DFT results

| Compound | Symmetry | Case | Functional | Remark | Result |
|---|---|---|---|---|---|
| SiO2 on Si(001) | - | O atom (bonded to 2 Si at 1.64 Å with an angle of 145°; 5.0 Å from the defect's centre; 0.7 Å into the Si from the interface) at P on Si's site with added H (charge 0; 3.2 Å into the Si from the interface) in a stack | r2SCAN ΔSCF on HSE06 geometries | atoms' shifts narrowly missed their lab check; one small model of the interface | O 1s core-level shift (CLS) referenced to the same atom in the defect-free cell 0.02 eV |
| SiO2 on a 4H-SiC(1-100) substrate | - | O atom (bonded to 2 Si at 1.60 to 1.61 Å with an angle of 155°; 5.3 Å from the defect's centre; 6.1 Å into the amorphous SiO2 from the other interface) at an O vacancy (charge +1; spin moment 1 μB; 4.6 Å into the amorphous SiO2 from the interface) in a stack | PBEsol ΔSCF on HSE06 geometries | atoms' shifts narrowly missed their lab check; one small model of the interface; the mean of any spin-split line; atoms move off their sites | O 1s core-level shift (CLS) referenced to the same atom in the defect-free cell 0.14 eV |
| HfO2/SiO2 on Si(110) | - | O atom (bonded to 2 Si at 1.60 Å with an angle of 153°; 2.3 Å from the defect's centre; 1.9 Å into the amorphous SiO2 from the SiO2/HfO2 interface nearest the channel's lower face) at interstitial H (charge -1; 0.6 Å into the amorphous SiO2 from the SiO2/HfO2 interface nearest the channel's lower face) in a stack | HSE06 ΔSCF | atoms' shifts narrowly missed their lab check; one small model of the interface | O 1s XPS chemical shift from the mean line inside the amorphous SiO2 on the top face of the channel in the defect-free stack -0.62 eV |
| m-HfO2(010) with TiN(001) top and bottom electrodes | - | O atom (bonded to 3 Hf at 2.10 to 2.45 Å and 1 La at 2.29 Å; bonded to the added La; 3.2 Å into the monoclinic HfO2(010) from the electrode's outer plane) at La on Ti's site (1.0 Å outside the electrode's outer plane) in a stack | r2SCAN ΔSCF | atoms' shifts narrowly missed their lab check; one small model of the interface; the stack has a lower, rebuilt form; includes a wider rearrangement of the stack | O 1s core-level shift (CLS) referenced to the same atom in the defect-free cell 0.48 eV |
| amorphous In-Ga-Zn oxide (In:Ga:Zn = 1:3:6) | - | O atom (neighbours Ga at 1.89 Å (which has 4 O), Zn at 2.00 Å (4 O), In at 2.15 Å (5 O), Zn at 2.16 Å (3 O); 2.4 Å from the defect) at an O vacancy (charge 0; the missing O was bonded to 1 Ga and 3 Zn; nearest metals Zn at 1.5 Å, Ga at 2.2 Å, Zn at 2.4 Å, Zn at 2.6 Å and Ga at 3.1 Å) | r2SCAN ΔSCF | not checked against measurements; a learned potential made the glass; it may ionize in a larger cell | E_B(O 1s) − ⟨E_B(O 1s, defect-free film)⟩ 0.11 eV |
| A-lanthanum oxide | - | V_O-Al_La complex, charge 0, on the O site with 4 La at 2.37 to 2.45 Å, atom: O with 5 La at 2.38 to 2.87 Å, 3.4 Å from the defect | r2SCAN ΔSCF | such values missed their lab check | O 1s XPS chemical shift vs. the equivalent site in the defect-free crystal -0.30 eV; O 1s XPS chemical shift vs. the mean of all oxygen sites in the defect-free crystal -0.56 eV; initial-state term of ΔE_B(O 1s) (defective minus perfect crystal, same site) -0.32 eV; screening contribution to the O 1s binding-energy shift with respect to the corresponding site in the pristine crystal 0.02 eV |
| Hf0.5Zr0.5O2 (orthorhombic, (100) orientation) on SiO2 (amorphous) | - | O atom (bonded to 2 Hf at 2.07 to 2.32 Å and 2 Zr at 2.10 to 2.28 Å; 2.5 Å from the defect's centre; 5.4 Å into the orthorhombic Hf0.5Zr0.5O2 from the interface) at an O vacancy (charge 0; 4.5 Å into the orthorhombic Hf0.5Zr0.5O2 from the interface) in a stack | HSE06 ΔSCF | atoms' shifts narrowly missed their lab check; one small model of the interface; the alloy is an ordered stand-in | O 1s core-level shift (CLS) referenced to the same atom in the defect-free cell 0.01 eV |
| bare Al(111) surface | - | O atom (in C3NiO3; bonded to C; one of 3 alike) of the adsorbed product of the step Ni(CO)4 → Ni(CO)3* + CO*, coverage 0.91 per nm² | RPBE ΔSCF on r2SCAN+rVV10 geometries | not checked against measurements; the product may have lower forms | O 1s binding energy shift relative to O bonded to C in gas-phase Ni(CO)4 (work function of the adsorbate-free surface added) -3.26 eV |
| clean (110) surface of In0.5Ga0.5As | - | O atom (bonded to C, and to Ga of the surface) of intact adsorbed acetic acid, coverage 0.69 per nm² | HSE06 ΔSCF on r2SCAN+rVV10 geometries | not checked against measurements; the alloy is an ordered stand-in; less sure, as electrons probably drifted into a level that the hole pulls down | O 1s binding energy shift relative to O bonded to C in gas-phase AcOH -0.51 eV |
| a-InGaZnO (In:Ga:Zn = 10:1:1) | - | O atom (neighbours Zn at 2.02 Å (which has 4 O), In at 2.05 Å (5 O), In at 2.12 Å (6 O)), defect-free, quenched sample 6 | HSE06 ΔSCF on r2SCAN geometries | not checked against measurements; a learned potential made the glass | E_B(O 1s) − ⟨E_B(O 1s, defect-free film)⟩ -0.08 eV |
| amorphous Ga-Zn-O with Ga:Zn = 2:1 | - | O atom (neighbours Ga at 1.80 Å (which has 4 O), Ga at 1.85 Å (3 O), Zn at 1.92 Å (4 O); 2.8 Å from the defect) at an O vacancy holding one H (charge -1; as H on metal; the missing O was bonded to 3 Ga; nearest metals Ga at 1.6 Å, Ga at 1.7 Å, Ga at 2.2 Å, Zn at 3.3 Å and Ga at 3.5 Å) | HSE06 ΔSCF on r2SCAN geometries | not checked against measurements; a learned potential made the glass; metals trap two of the electrons; without the cell's charged background, about 0.2 eV higher per unit of positive charge | E_B(O 1s) − ⟨E_B(O 1s, defect-free film)⟩ -0.51 eV |
| amorphous In-Ga-Zn oxide (In:Ga:Zn = 2:3:1) | - | O atom (of a hydroxyl; neighbours Ga at 2.05 Å (which has 6 O), Ga at 2.12 Å (5 O), In at 2.25 Å (5 O); H at 0.972 Å; 0.97 Å from the defect) at an O vacancy holding two H (charge +2; as one H on metal and a hydroxyl; the missing O was bonded to 2 In and 2 Ga; nearest metals Ga at 1.9 Å, Ga at 2.4 Å, In at 2.5 Å, In at 3.0 Å and In at 3.4 Å) | HSE06 ΔSCF on r2SCAN geometries | a learned potential made the glass; without the cell's charged background, about 0.2 eV higher per unit of positive charge | E_B(O 1s) − ⟨E_B(O 1s, defect-free film)⟩ 1.46 eV |
| bare Pd(111) surface | - | O atom (in O2; bonded to O, and to Pd of the surface) of reacted O3 (split into O2 (on Pd) and O (on Pd)), coverage 0.95 per nm² | RPBE ΔSCF on r2SCAN+rVV10 geometries | not checked against measurements; other products may be lower | O 1s XPS BE shift (ref. O bonded to O in O3 gas, adsorbate-free surface WF added) -5.82 eV |
| InGaZnO4 with an amorphous structure | - | O atom (neighbours Ga at 1.86 Å (which has 5 O), Ga at 2.01 Å (5 O), In at 2.11 Å (5 O); H at 2.21 Å; 2.21 Å from the defect) at an O vacancy with one H 2.6 Å away (charge -1; as H on metal; the missing O was bonded to 1 In, 1 Ga and 1 Zn; the metals nearest to the vacant site are In at 1.5 Å, Ga at 1.6 Å, Ga at 2.6 Å, Ga at 3.5 Å and Ga at 3.6 Å) | HSE06 ΔSCF on r2SCAN geometries | not checked against measurements; a learned potential made the glass; the structure isn't a minimum in HSE06; metals trap two of the electrons, and in HSE06 such forms are almost never as stable as charge +1; without the cell's charged background, about 0.2 eV higher per unit of positive charge | E_B(O 1s) − ⟨E_B(O 1s, defect-free film)⟩ -0.93 eV |
| Si(100)-(2×1) with two Cl atoms per dimer, one at each end | - | O atom (in C4H11O3P; bonded to P, and to Si of the surface) of reacted BuPO3H2 (bonded to the surface, from which Cl came loose), coverage 0.42 per nm² | r2SCAN ΔSCF on r2SCAN+rVV10 geometries | not checked against measurements; other products may be lower | core-level O 1s binding-energy shift (relative to O bonded to P in gaseous BuPO3H2) 1.84 eV; initial-state part of the O 1s shift (relative to O bonded to P in gaseous BuPO3H2) 3.78 eV; final-state (screening) part of the O 1s shift (relative to O bonded to P in gaseous BuPO3H2) -1.94 eV |
| amorphous Al2O3 on amorphous InGaZnO4 | - | O atom (bonded to 1 H at 0.98 Å and 2 In at 2.11 to 2.20 Å; bonded to the added H; 4.1 Å into the amorphous InGaZnO4 from the interface) at C on O's site with added H (charge +7; 2.8 Å into the amorphous InGaZnO4 from the interface) in a stack | PBEsol ΔSCF on HSE06 geometries | atoms' shifts narrowly missed their lab check; one small model of the interface; includes a wider rearrangement of the stack; an unsure alignment; atoms move off their sites | O 1s binding energy shift relative to the average inside the defect-free amorphous InGaZnO4 1.80 eV; O 1s core-level shift in the initial-state approximation, relative to the average for atoms inside the amorphous InGaZnO4 in the absence of the defect 1.17 eV; final-state contribution to the O 1s core-level shift relative to the mean line inside defect-free amorphous InGaZnO4 0.63 eV |
| amorphous Ga-Zn-O with Ga:Zn = 1:5 | - | O atom (neighbours Zn at 1.87 Å (which has 4 O), Zn at 1.91 Å (4 O), Zn at 2.01 Å (4 O), Zn at 2.02 Å (4 O)), defect-free, quenched sample 6 | r2SCAN ΔSCF | not checked against measurements; a learned potential made the glass | E_B(O 1s) − ⟨E_B(O 1s, defect-free film)⟩ 0.15 eV |
| amorphous Ga-Zn-O with Ga:Zn = 1:1 | - | O atom (of a hydroxyl; neighbours Ga at 1.85 Å (which has 4 O), Zn at 1.97 Å (4 O); H at 0.971 Å; 0.97 Å from the defect) at interstitial H (charge +1; as a hydroxyl; nearest metals Ga at 2.4 Å, Zn at 2.6 Å, Ga at 2.7 Å, Zn at 2.9 Å and Ga at 3.1 Å) | HSE06 ΔSCF on r2SCAN geometries | a learned potential made the glass; without the cell's charged background, about 0.2 eV higher per unit of positive charge | E_B(O 1s) − ⟨E_B(O 1s, defect-free film)⟩ 1.64 eV |
| nitrided GeO2 on Ge(001) | - | O atom (bonded to 1 P at 1.60 Å and 1 Ge at 1.75 Å with an angle of 141°; bonded to the added P; 3.5 Å into the amorphous GeO2 from the interface) at a Ge dangling bond (backed by three O) with P in place of the Ge (charge 0; 5.1 Å into the amorphous GeO2 from the interface) in a stack | PBEsol ΔSCF on HSE06 geometries | atoms' shifts narrowly missed their lab check; one small model of the interface | O 1s core-level shift (CLS) referenced to the same atom in the defect-free cell 0.40 eV; O 1s core-level shift in the initial-state approximation, with respect to the same atom in the absence of the defect 0.25 eV; ΔE_B^final(O 1s), screening term only, vs. the same atom without the defect 0.15 eV |
| β-gallium oxide | C2/m | Ca_Ga-Be_Ga complex, charge 0, on the Ga site with 4 O at 1.84 to 1.87 Å and the Ga site with 6 O at 1.94 to 2.08 Å, atom: O with 1 O at 1.51 Å, 1 Be at 1.72 Å, 1 Ga at 2.16 Å and 1 Ca at 2.40 Å, 1.7 Å from the defect | r2SCAN ΔSCF | such values missed their lab check; less sure, as charge may have moved towards the hole | O 1s XPS chemical shift vs. the equivalent site in the defect-free crystal 1.98 eV; O 1s XPS chemical shift vs. the mean of all oxygen sites in the defect-free crystal 1.76 eV; screening contribution to the O 1s binding-energy shift with respect to the corresponding site in the pristine crystal -0.03 eV |
| Al2O3 on As-terminated In0.5Ga0.5As(001) | - | O atom (bonded to 3 Al at 1.77 to 1.87 Å; 2.7 Å from the defect's centre; 2.2 Å into the amorphous Al2O3 from the interface) at an O vacancy with added F (charge +1; 0.9 Å into the amorphous Al2O3 from the interface) in a stack | r2SCAN ΔSCF on HSE06 geometries | atoms' shifts narrowly missed their lab check; one small model of the interface; the alloy is an ordered stand-in | O 1s binding energy shift relative to the average inside the defect-free amorphous Al2O3 0.92 eV |
| bare GaAs(110) | - | O atom (bonded to O, and to 2 Ga of the surface) of intact adsorbed O3, coverage 0.74 per nm² | r2SCAN ΔSCF on r2SCAN+rVV10 geometries | not checked against measurements; at best metastable, as a reacted form is lower; a bond of the surface opens; less sure, as electrons probably drifted into a level that the hole pulls down | O 1s core-level shift with respect to O bound to another O in gaseous O3 -5.10 eV; final-state contribution to the O 1s core-level shift relative to O bonded to O in gas-phase O3 -4.15 eV |
| amorphous Ga-Zn-O with Ga:Zn = 1:2 | - | O atom (neighbours Ga at 1.78 Å (which has 4 O), Zn at 1.91 Å (4 O), Zn at 1.94 Å (5 O); 3.29 Å from the defect) at an O vacancy holding one H (charge -1; as H on metal; the missing O was bonded to 2 Ga and 1 Zn; nearest metals Zn at 1.8 Å, Ga at 1.9 Å, Ga at 2.1 Å, Zn at 2.7 Å and Ga at 3.4 Å) | r2SCAN ΔSCF | not checked against measurements; a learned potential made the glass; metals trap two of the electrons, and in HSE06 such forms are almost never as stable as charge +1; without the cell's charged background, about 0.2 eV higher per unit of positive charge | E_B(O 1s) − ⟨E_B(O 1s, defect-free film)⟩ -0.45 eV |
| In2O3 with an amorphous structure | - | O atom (of a hydroxyl; neighbours In at 2.12 Å (which has 5 O), In at 2.19 Å (6 O); H at 0.988 Å; 0.99 Å from the defect) at interstitial H (charge +1; as a hydroxyl; nearest metals In at 2.5 Å, In at 2.6 Å, In at 2.7 Å, In at 2.8 Å and In at 3.0 Å) | LAK ΔSCF on r2SCAN geometries | a learned potential made the glass; without the cell's charged background, about 0.2 eV higher per unit of positive charge | E_B(O 1s) − ⟨E_B(O 1s, defect-free film)⟩ 1.51 eV |
| amorphous HfO2 on an amorphous In3GaZn2O8 substrate | - | O atom (bonded to 1 Ga at 1.85 Å and 2 Hf at 2.00 to 2.15 Å; 0.4 Å into the amorphous HfO2 from the interface) in a stack | PBEsol ΔSCF on HSE06 geometries | atoms' shifts narrowly missed their lab check; one small model of the interface | core-level shift (CLS) of O 1s from its mean binding energy at interior sites of the amorphous HfO2 0.61 eV; initial-state component of the oxygen 1s chemical shift from the mean peak position inside the amorphous HfO2 0.47 eV; screening contribution to the O 1s binding energy shift relative to the average in the amorphous HfO2 interior 0.14 eV |
| amorphous SiO2 on amorphous InGaZnO4 | - | added O atom (bonded to 1 Zn at 1.88 Å, 1 Ga at 1.90 Å and 1 In at 2.01 Å; 1.8 Å into the amorphous InGaZnO4 from the interface) at interstitial O (charge -2; 1.8 Å into the amorphous InGaZnO4 from the interface) in a stack | HSE06 ΔSCF | atoms' shifts narrowly missed their lab check; one small model of the interface; includes a wider rearrangement of the stack | O 1s binding energy shift relative to the average inside the defect-free amorphous InGaZnO4 -1.34 eV |
| ordered Hf0.5Zr0.5O2 | Pc | H_i-Y_Hf complex, polar orthorhombic phase, Hf and Zr in alternate (001) planes, charge -2, atom: O with 2 Zr at 2.08 to 2.32 Å, 1 Hf at 2.18 Å, 1 Y at 2.23 Å and 2 O at 2.42 to 2.44 Å, 2.2 Å from the defect | HSE06 ΔSCF on r2SCAN geometries | such values missed their lab check | O 1s XPS chemical shift vs. the equivalent site in the defect-free crystal -0.43 eV; O 1s XPS chemical shift vs. the mean of all oxygen sites in the defect-free crystal -0.67 eV |
| amorphous In-Zn-O with In:Zn = 2:1 | - | O atom (neighbours In at 2.09 Å (which has 5 O), In at 2.17 Å (5 O), In at 2.19 Å (6 O), In at 2.35 Å (6 O)), defect-free, quenched sample 7 | r2SCAN ΔSCF | not checked against measurements; a learned potential made the glass | E_B(O 1s) − ⟨E_B(O 1s, defect-free film)⟩ 0.43 eV |
| a-InGaZnO (In:Ga:Zn = 3:1:1) | - | O atom (neighbours Ga at 1.97 Å (which has 5 O), In at 2.13 Å (6 O), In at 2.13 Å (6 O), In at 2.60 Å (5 O); 2.71 Å from the defect) at an O vacancy holding two H (charge 0; as two H on metals; the missing O was bonded to 4 In; nearest metals In at 2.1 Å, In at 2.2 Å, In at 2.4 Å, In at 2.6 Å and In at 3.8 Å) | LAK ΔSCF on r2SCAN geometries | not checked against measurements; a learned potential made the glass; the structure isn't a minimum in HSE06 | E_B(O 1s) − ⟨E_B(O 1s, defect-free film)⟩ -0.43 eV |
| amorphous In-Zn oxide (In:Zn = 1:2) | - | O atom (of a hydroxyl; neighbours Zn at 1.97 Å (which has 4 O), Zn at 2.19 Å (5 O); H at 0.976 Å; 0.98 Å from the defect) at interstitial H (charge -1; as a hydroxyl; nearest metals Zn at 2.4 Å, Zn at 2.5 Å, Zn at 2.5 Å, Zn at 2.5 Å and In at 3.1 Å) | r2SCAN ΔSCF | a learned potential made the glass; it may ionize in a larger cell; metals trap two of the electrons, and in HSE06 such forms are almost never as stable as charge +1; includes a lasting rearrangement of the glass; without the cell's charged background, about 0.2 eV higher per unit of positive charge | E_B(O 1s) − ⟨E_B(O 1s, defect-free film)⟩ 0.55 eV |
| amorphous In-Ga-O with In:Ga = 2:1 | - | O atom (neighbours Ga at 1.84 Å (which has 4 O), In at 2.12 Å (6 O), In at 2.15 Å (5 O); 3.04 Å from the defect) at interstitial H (charge -1; as H on metal; nearest metals In at 1.7 Å, In at 2.7 Å, In at 2.9 Å, In at 3.3 Å and In at 3.4 Å) | HSE06 ΔSCF on r2SCAN geometries | not checked against measurements; a learned potential made the glass; usually not the lowest form at this charge; includes a lasting rearrangement of the glass; without the cell's charged background, about 0.2 eV higher per unit of positive charge | E_B(O 1s) − ⟨E_B(O 1s, defect-free film)⟩ -0.05 eV |
| monoclinic HfO2 | P21/c | Mg on Hf's site next to Y on Hf's site, charge -1, atom: O with 1 O at 1.50 Å, 1 Mg at 2.08 Å, 1 Hf at 2.21 Å and 1 Y at 2.85 Å, 2.1 Å from the defect | HSE06 ΔSCF on r2SCAN geometries | such values missed their lab check | O 1s XPS chemical shift vs. the equivalent site in the defect-free crystal 2.17 eV; O 1s XPS chemical shift vs. the mean of all oxygen sites in the defect-free crystal 1.91 eV |